Simulation summary

Compound  Space group  Theory  Result
Pb2BeTeO6  Fm-3m, No. 225  DFT (r2SCAN)  density 9.21 g/cm³; formation energy ΔEcp relative to the most competing phases 249 meV/atom; cohesion energy 4.23 eV per atom
Ti2PoS3  P-6m2, No. 187  rev-vdW-DF2  density 5.34 g/cm³; D(EF) 1.00 per eV per atom